Simulation summary

With PBEsol, we obtain for Fr2 I6 K1 Lu1 (Fm-3m) (remark: without LO-TO splitting) a highest optical phonon frequency at Γ of 148 cm-1.
With r2SCAN, we obtain for Co4 Ga6 Ni1 Pt1 (I4/mmm) (P = 10 GPa) a lowest zone-center optical phonon frequency (negative if imaginary) of 79.39 cm-1.
Calculations on B2 Ba1 Cd1 O5 (C2) with r2SCAN yield a theoretical density of 4.686 g cm⁻³, a ⟨dNN⟩ of 1.606 angstrom, an a-axis length of 6.665 angstrom, a unit-cell parameter b of 9.418 angstrom, a c lattice constant of 3.976 angstrom and a conventional unit cell angle β of 93.65 °.
With r2SCAN, we obtain for As1 Ba5 P7 (Cm) (in the Ca5AsP7 lattice) (remark: without LO-TO splitting) a highest optical phonon frequency at Γ of 556 cm-1.
Calculations on Hf1 S2 Se2 Te1 (P-1) with r2SCAN+D3(BJ) yield a ΔHf of -0.8 eV/atom.
Calculations on C2 Ge1 Si2 Sn1 (P3m1) with MVS yield a density of states within about 0.2 eV of the Fermi energy of 0.111 states/eV per atom.
Calculations on Ni2B (I4/mcm) (-1% biaxial strain in the (001) plane) with PET-MAD-S 1.6 (machine-learned potential) (remark: without LO-TO splitting) yield a highest optical phonon frequency at Γ of 497 cm-1.
Calculations on Sc1 Sn1 Te1 (P4/nmm) with PBEsol yield a bulk modulus of 68 GPa.
Calculations on O6 Sc2 Sr3 (I4/mmm) (under biaxial strain of +1.2% in the (001) plane) with PBEsol yield a calculated direct gap Eg,dir of 2.653 eV.
Calculations on InGa2S2Se (Cm) with MACE-MPA-0+D3(BJ) (machine-learned potential) yield a ΔHf of -0.6 eV/atom.
With PET-OMat-S (machine-learned potential), we obtain for Rh1 Si1 Sr1 (P4/nmm) a bulk modulus of 54 GPa.
Calculations on Cl5 Cs2 Mo1 O1 (I4mm) with HSE06 yield a ΔHf of -1.7 eV/atom.
With WC, we obtain for B4 Zr3 (Immm) (remark: doubtful: it includes the strain energy of another functional's geometry) a ΔHf of -0.9 eV/atom.
Calculations on Mn1 Rh1 Sn1 Ti1 (F-43m) with MACE-MPA-0 (machine-learned potential) (remark: without LO-TO splitting) yield a highest optical phonon frequency at Γ of 214 cm-1.
With SOGGA11, we obtain for C4 N2 Ti1 V5 (C2) a ΔHf of -0.9 eV/atom.
With r2SCAN, we obtain for Au4 Mo3 Ru4 Ta1 (Imm2) a mean atomic volume of 16 Å³ per atom.